| crystal | symmetry | functional | result |
|---|---|---|---|
| La2BeSb4 | P-4m2 | r2SCAN+rVV10 | volume 27.2 Å³ per atom |
| K4Sr2TiP4 | Cc, monoclinic | r2SCAN+rVV10 | nearest neighbours (Ti–P) 2.38 Å; nearest neighbours (Sr–P) 3.06 Å; nearest neighbours (K–P) 3.15 Å |
| Ni2Zn3Ge | Fd-3m, cubic | r2SCAN | volume 13.0 Å³ per atom |
| Mg4Nb2O9 | P-3c1, trigonal | GW (G0W0 from r2SCAN) | calculated least direct gap 6.09 eV; quasiparticle weight at valence top 0.77; quasiparticle weight at conduction bottom 0.81; calculated band gap with spin-orbit coupling 6.07 eV; calculated least direct gap with spin-orbit coupling 6.07 eV |
| La3Au7Ge4 | C2/m, monoclinic | r2SCAN | nearest neighbours (Au–Ge) 2.58 Å; nearest neighbours (La–Ge) 3.17 Å; nearest neighbours (La–Au) 3.18 Å |
| TiPtCu2Zn | P2_1/m, monoclinic | r2SCAN | interband ε2 (0.5 eV) 44; interband ε2 (0.75 eV) 33; interband ε2 (1 eV) 38; interband ε2 (1.25 eV) 33; interband ε2 (1.5 eV) 29; interband ε2 (2 eV) 24 |
| Ca2Au3 | Cmcm, orthorhombic | r2SCAN | interband ε2 (0.5 eV) 44; interband ε2 (0.75 eV) 25; interband ε2 (1 eV) 15; interband ε2 (1.25 eV) 14; interband ε2 (1.5 eV) 18; interband ε2 (2 eV) 9.8 |
| ordered LaZr0.5Ti0.5Ir | Ibam, orthorhombic | r2SCAN | elastic constant (C44) 11.2 GPa; elastic constant (C55) 32.6 GPa; elastic constant (C66) 15.2 GPa |